First-principles data

Calculations on the neutral $\mathrm{B_{i}}$ defect in Ir$_4$Mg$_8$Sr (No. 139) (52 atoms per supercell) with HISS (remark: doubtful: the cells may differ in a second way, such as a distortion that only some of them made, so their differences needn't come from the stated change) yield a density of states within about 0.4 eV of the Fermi level of 0.353 states/eV per atom.

Calculations on a neutral Au-on-Ge antisite (next to 2 Au and 1 Ge) in Ba4Au5Ge3 (Cm) (36-atom cell) with PBEsol yield a density of states within about 0.4 eV of the Fermi level of 0.427 states/eV per atom.

With PBEsol, we obtain for InAuZrTe3 (Cmcm) a density of states within about 0.4 eV of the Fermi level of 0.271 states/eV per atom, a shear modulus (Hill average) of 20.21 GPa, a Young's modulus (Hill average) of 51.11 GPa, a Poisson's ratio (Hill average) of 0.264, a longitudinal speed of sound in a polycrystal of 2.769 km/s and a transverse speed of sound in a polycrystal of 1.567 km/s.

With HSE06, we obtain for Hg substituting for Au (site 1 of 2) in La2Au3Ag (Fmmm) (1 in 18) a density of states within about 0.4 eV of the Fermi level of 0.604 states/eV per atom.

Calculations on the neutral $\mathrm{Al_{Ga}}$ defect (next to 4 N) in Al$_4$Ga$_2$N$_5$As (No. 8) (24 atoms per supercell) with HSE06 yield a density of states within about 0.4 eV of the Fermi level of 0.019 states/eV per atom.

Calculations on the neutral $\mathrm{V_{Ti}}$ defect (site 2 of 2) in Ti$_4$C$_2$AsSe (No. 187) (32 atoms per supercell) with v2-sregTM yield a density of states within about 0.4 eV of the Fermi level of 0.486 states/eV per atom.

Calculations on the neutral $\mathrm{Ga_{Ti}}$ defect in GaZnTi$_2$ (No. 123) (32 atoms per supercell) with PBEsol yield a density of states within about 0.4 eV of the Fermi level of 0.807 states/eV per atom.

With r2SCAN, we obtain for the neutral $\mathrm{La_{Ti}}$ defect in Rh$_2$Ti$_2$La (No. 139) (25 atoms per supercell) a density of states within about 0.4 eV of the Fermi level of 0.858 states/eV per atom.

With HSE06, we obtain for BaSr3Zn2 (C2/m) a density of states within about 0.4 eV of the Fermi level of 0.958 states/eV per atom.

With PBEsol, we obtain for Co$_2$MnTa (No. 225) a density of states within about 0.4 eV of the Fermi level of 0.758 states/eV per atom, a spin polarisation near the Fermi level of 20.89 % and a largest spin moment on one atom of 3.283 μB.

Calculations on the $\mathrm{Pt_{Ni}}$ defect (next to 3 Sb) in Ni$_2$La$_2$SbP (No. 187) (1 out of 8) with HSE06 yield a density of states within about 0.4 eV of the Fermi level of 0.341 states/eV per atom.

With LDA, we obtain for Pb substituting for Sn in Zr4NiSn (P4/mcc) (1 in 4) a density of states within about 0.4 eV of the Fermi level of 1.241 states/eV per atom.

With r2SCAN, we obtain for the $\mathrm{Ge_{As}}$ defect (next to 4 Al) in Al$_3$GaN$_2$As$_2$ (No. 156) (1 out of 8) a density of states within about 0.4 eV of the Fermi level of 0.119 states/eV per atom.

Calculations on Rh substituting for Pt (4-fold site) in La2CoPt3Ge4 (C222) (1 in 9) with HSE06 yield a density of states within about 0.4 eV of the Fermi level of 0.397 states/eV per atom, a spin polarisation near the Fermi level of -3.66 %, a net spin moment of the cell of 5.529 μB and a largest spin moment on one atom of 1.896 μB.

With PBEsol, we obtain for In$_3$Co$_2$ (No. 164) a density of states within about 0.4 eV of the Fermi level of 1.005 states/eV per atom, a spin polarisation near the Fermi level of -25.30 % and a largest spin moment on one atom of 0.356 μB.

Calculations on IrMgLi$_2$ (No. 215) with HSE06 yield a density of states within about 0.4 eV of the Fermi level of 0.259 states/eV per atom.

Calculations on the neutral $\mathrm{V_{Pd}}$ defect (5-fold site) in Pd$_2$BaGeAs (No. 139) (30 atoms per supercell) with r2SCAN-L yield a density of states within about 0.4 eV of the Fermi level of 0.439 states/eV per atom.

With r2SCAN, we obtain for the $\mathrm{Ag_{Cu}}$ defect in Al$_2$CuPt$_2$FeTi$_2$ (No. 115) (1 out of 4) a density of states within about 0.4 eV of the Fermi level of 0.473 states/eV per atom, a spin polarisation near the Fermi level of 9.74 %, a net spin moment of the cell of 7.053 μB and a largest spin moment on one atom of 2.142 μB.

With PBEsol, we obtain for the neutral $\mathrm{V_{Zn}}$ defect in Zn$_2$NbTi (No. 123) (32 atoms per supercell) a density of states within about 0.4 eV of the Fermi level of 0.786 states/eV per atom.

With r2SCAN, we obtain for Si substituting for Al in LaGaAl (P63/mmc) (1 in 8) a density of states within about 0.4 eV of the Fermi level of 0.497 states/eV per atom.

Calculations on Ni$_6$ZrSi$_4$ (No. 187) with HISS yield a density of states within about 0.4 eV of the Fermi level of 0.344 states/eV per atom.

With PBEsol, we obtain for Ge substituting for In in Y6RuIn2 (P31m) (1 in 6) a density of states within about 0.4 eV of the Fermi level of 1.067 states/eV per atom.

Calculations on Pd5SnSe2 (I4/mmm) with r2SCAN+D3(BJ) yield a density of states within about 0.4 eV of the Fermi level of 0.434 states/eV per atom.

Calculations on NbTa$_2$Hf$_3$C$_6$ (No. 164) with AM05 yield a density of states within about 0.4 eV of the Fermi level of 0.282 states/eV per atom.

Calculations on the $\mathrm{Zn_{Ag}}$ defect (site 3 of 4) in Ag$_7$Pd$_3$ (No. 2) (1 out of 21) with r2SCAN+SOC yield a density of states within about 0.4 eV of the Fermi level of 0.275 states/eV per atom.

Calculations on the neutral $\mathrm{V_{Pt}}$ defect in Zn$_9$Pt$_2$Sc$_3$ (No. 12) (28 atoms per supercell) with PBEsol yield a density of states within about 0.4 eV of the Fermi level of 0.542 states/eV per atom.

With HSE06, we obtain for CrTi$_4$N$_4$ (No. 87) a density of states within about 0.4 eV of the Fermi level of 0.336 states/eV per atom, a spin polarisation near the Fermi level of -25.99 % and a largest spin moment on one atom of 2.502 μB.

With r2SCAN, we obtain for Ag$_4$YMg$_6$ (No. 187) a density of states within about 0.4 eV of the Fermi level of 0.405 states/eV per atom.

Calculations on Cu3Au-type SnPt$_3$ with WC+SOC yield a density of states within about 0.4 eV of the Fermi level of 0.348 states/eV per atom.

With HSEsol, we obtain for the neutral $\mathrm{V_{As}}$ defect (site 1 of 2) in Nb$_8$As$_3$P$_5$ (No. 35) (32 atoms per supercell) a density of states within about 0.4 eV of the Fermi level of 0.254 states/eV per atom.

With PBEsol, we obtain for GaFe$_2$Sr$_3$O$_9$ (No. 164) a density of states within about 0.4 eV of the Fermi level of 0.259 states/eV per atom, a spin polarisation near the Fermi level of -24.07 % and a largest spin moment on one atom of 2.424 μB.

With BEEF-vdW, we obtain for the $\mathrm{Cd_{Sn}}$ defect in SnZn$_3$Y$_4$ (No. 166) (25% Cd doping) a density of states within about 0.4 eV of the Fermi level of 0.773 states/eV per atom.